Calculated properties

* hexagonal Ga6LaCa2 [P6/mmm, no. 191], (10-10) face, 19.1 Å film: HSE06 (remark: doubtful: it includes the strain energy of another functional's geometry) surface energy 1.2 J m-2
* SC16 GaAs [Pa-3, no. 205], (001) face, 10.4 Å film: PET-OMat-S (machine-learned potential) surface energy 0.4 J m-2 [experimental value: GaAs (F-43m): surface energy 0.76 J/m² ((110) face, fracture surface energy)]
* hexagonal NbGe2 [P6422, no. 181], (0001) face, 9.0 Å film: r²SCAN+SOC (remark: doubtful: it includes the strain energy of another functional's geometry) surface energy 1.9 J m-2
* NiAg8 [I4/mmm], (110) surface, 6.0 Å film: HSE06 (remark: doubtful: it includes the strain energy of another functional's geometry) surface energy 0.8 J m-2
* trigonal CrKS2 [P-3m1, no. 164], (10-10) face, 12.4 Å film: r²SCAN+SOC (remark: doubtful: it includes the strain energy of another functional's geometry) surface energy 0.5 J m-2
* orthorhombic BiF3 [Pnma, no. 62], (100) face, 9.8 Å film: AM05 (remark: doubtful: it includes the strain energy of another functional's geometry) surface energy 0.7 J m-2
* Al5As2Sb3 [Cm], (010) surface, 6.3 Å film: rev-vdW-DF2 (remark: doubtful: it includes the strain energy of another functional's geometry) surface energy 0.8 J m-2
* tetragonal Zn3NiZr4 [P4/mmm, no. 123], (110) face, 9.2 Å film: HISS (remark: doubtful: it includes the strain energy of another functional's geometry) surface energy 1.8 J m-2